DFT results

We ran r2SCAN+U on KSrFeCmO6 (F-43m, no. 216) and found that its EFG V_zz (K) is 0.00 ×10²¹ V/m², its EFG V_zz (Sr) is 0.00 ×10²¹ V/m², its EFG V_zz (Fe) is 0.00 ×10²¹ V/m², its Cm EFG Vzz is 0.00 ×10²¹ V/m², its EFG V_zz (O) is 11.0 ×10²¹ V/m² and its η of the EFG at O is 0.28.
We ran r2SCAN+rVV10 on Ba3Pd2Sb3 (Cmcm) and found that its EFG V_zz (Pd) is 10.6 ×10²¹ V/m², its η of the EFG at Pd is 0.63, its magnitude of the Pd quadrupole coupling constant is 170 MHz and its maximum palladium nuclear quadrupole resonance (NQR) frequency is 47.8 MHz.
When Sr5PdP (P2_1/m, no. 11) is calculated with r2SCAN+rVV10, the EFG V_zz (P) is -2.02 ×10²¹ V/m² and the η of the EFG at P is 0.47.
When Mg8ZnIn5 (I-4) is calculated with r²SCAN, the EFG V_zz (Zn) is -1.81 ×10²¹ V/m², the η of the EFG at Zn is 0.00, the magnitude of the Zn quadrupole coupling constant is 5.35 MHz and the maximum zinc nuclear quadrupole resonance (NQR) frequency is 1.60 MHz.
When CoRhP (P4/nmm, no. 129) is calculated with r²SCAN, the EFG V_zz (P) is -2.49 ×10²¹ V/m² and the η of the EFG at P is 0.00.
When Y2IrGa6 (C2/m) is calculated with r²SCAN, the EFG V_zz (Y) is -4.00 ×10²¹ V/m² and the η of the EFG at Y is 0.44.
When LaZr9O20 (P1, no. 1) is calculated with r²SCAN, the EFG V_zz (La) is -9.43 ×10²¹ V/m², the η of the EFG at La is 0.61, the magnitude of the La quadrupole coupling constant is 47.0 MHz and the maximum lanthanum nuclear quadrupole resonance (NQR) frequency is 9.67 MHz.
When Ba2Au6AlSi (Immm, no. 71) is calculated with r²SCAN, the EFG V_zz (Ba) is -1.56 ×10²¹ V/m², the η of the EFG at Ba is 0.31, the magnitude of the Ba quadrupole coupling constant is 8.92 MHz, the maximum barium nuclear quadrupole resonance (NQR) frequency is 4.53 MHz, the EFG V_zz (Al) is -1.72 ×10²¹ V/m² and the η of the EFG at Al is 0.29.